V_C near the interface of SiO$_{2}$ on the 4H polytype of SiC, (11$\bar{2}$0) face, at a depth of 0.7 Å in the 4H-SiC from interface 1, site bound to 4 Si by TASK (remark: one site in one model; the defect moves or rebonds away from this site; includes a wider rearrangement of the stack; the same calculation in HSE06 missed its lab check) → effective U for charge state 0 2.28 eV, effective U for charge state -1 0.30 eV